[B2GP-PLYP-D3(BJ)//ωB97X-D3(BJ)] gas-phase dissociative electron attachment e⁻ + SiH2(nPr) → SiH2 + nPr⁻ (remark: not checked against measurements): thermochemical threshold energy at 0 K = 2.77 eV
[harmonic transition-state theory on r²SCAN+rVV10//rev-vdW-DF2] TiCl4(ads) + AlH3(ads) → AlH3Cl(ads) + TiCl3(ads) on Al-terminated γ-TiAl(110) (remark: the same calculation in rev-vdW-DF2 missed its lab check on barriers; the slab's lower magnetic state isn't used): log10 of the forward rate constant in s⁻¹ (200 °C, per site at unit coverages) = 7.8, log10 of the forward rate constant in s⁻¹ (300 °C, per site at unit coverages) = 8.7, log10 of the forward rate constant in s⁻¹ (400 °C, per site at unit coverages) = 9.2